Q: What does r2SCAN give for the B_P defect in ZrIrP (Pnma) (site fraction 1/8)?
A: The density of states within about 0.4 eV of the Fermi level is 0.321 states/eV per atom.

Task: estimate the HSE06+D3 result for a sheet of CdI2-type CaI2 (P-3m1) (1 layer).
Answer: computed band gap 5.07 eV
Experiment gives bulk CaI2 (P-3m1) a band gap of 6.0 eV.

Q: What does r2SCAN give for the neutral Va_Ba defect in BaIrRhP2 (I-4m2) (25-atom supercell)?
A: The mean outward shift of the defect site's first shell of neighbours is -0.034 Å and the largest shift of a host atom is 0.232 Å.

Q: What does mTASK give for a (100) slab of KBiO2 (C2/c) (9.6 Å slab)?
A: The electron affinity is 1.43 eV.

Task: estimate the AM05 result for a (010) slab of MgInBr3 (Pnma) (5.9 Å slab) (remark: doubtful: it includes the strain energy of another functional's geometry).
Answer: surface energy 0.19 J/m²

Task: estimate the HSE06 result for the neutral Va_Cu defect in CuAlSeTe (I212121) (32-atom supercell).
Answer: computed widest gap near the Fermi level 1.920 eV and computed gap between filled and empty levels 0.000 eV

Q: What does r²SCAN+rVV10+SOC give for a (010) slab of W7Ag (Cmmm) (8.9 Å slab)?
A: The density of states within about 0.2 eV of the Fermi level is 0.692 states/eV per atom.

Task: estimate the r2SCAN result for MnBi2S4 (C2/m) (remark: not the ground state).
Answer: lattice constant a 12.71 Å, lattice constant b 3.920 Å and lattice constant c 14.91 Å

Q: What does r²SCAN+D3(BJ) give for the neutral O_i defect in NbTi5C6 (P-3m1) (48-atom cell, μi = μi(pure element)) (remark: doubtful: it includes the strain energy of another functional's geometry)?
A: The formation energy is 2.01 eV.

Q: What does PBEsol give for Nb3MoRu (Cmcm)?
A: The volume is 16.2 Å³ per atom.

Q: What does HSE06 give for the P_S defect in CuAlSSe (Cc) (site fraction 1/10)?
A: The computed widest gap near the Fermi level is 2.450 eV and the computed gap between filled and empty levels is 0.000 eV.

Task: estimate the HISS result for a neutral Ba vacancy in BaPd2SnSb (P4/nmm) (30-atom cell).
Answer: density of states within about 0.4 eV of the Fermi level 0.420 states/eV per atom

Task: estimate the PBEsol result for L12 AgCu3 (Pm-3m).
Answer: volume 12.7 Å³ per atom

Task: estimate the HSE03 result for the C_N defect (site 8 of 8) in Hf2Zr5TaN8 (P1) (site fraction 1/16).
Answer: density of states within about 0.4 eV of the Fermi level 0.226 states/eV per atom

Task: estimate the r²SCAN+rVV10 result for the neutral Va_Cd defect in CsLaCdTe3 (Cmcm) (36-atom cell, μi = μi(pure element)) (remark: doubtful: it includes the strain energy of another functional's geometry).
Answer: formation energy 2.49 eV

Q: What does r²SCAN+D3(BJ) give for an atomically thin sheet of Hf2Ta2S3Se5 (Pm) (number of layers: 1)?
A: The cleavage energy is 0.39 J/m².